Within GGA-PBEsol, CdHgS2 (P3m1) is found to have a lowest optical phonon at the zone centre (negative if imaginary) of 23.41 cm⁻¹.